gaseous Zr(C12H26N2O2)(OiPr)2 (C12H26N2O2 has SMILES CN(CCN(C)CC(C)(C)[O-])CC(C)(C)[O-]), from the crystal with space group P-1, 2 formula units per primitive cell, hypothetical packing copied from the Ti analogue / rev-vdW-DF2 / permanent dipole moment 3.67 D / average Zr–O bond length 2.013 Å / average Zr–N bond length 2.484 Å
wurtzite AlN co-doped with Mg (8.33% of cation sites) and Hf (8.33% of cation sites), (0001) film at +1% biaxial strain, one quasi-random Al40Mg4Hf4N48 cell / r2SCAN+rVV10 / cell volume normalized per cation site 22.03 Å³ / unit-cell c/a ratio 1.548 / ū (cell-averaged internal parameter) 0.3900 / average in-plane stress (positive = tensile, negative = compressive) 3.9 GPa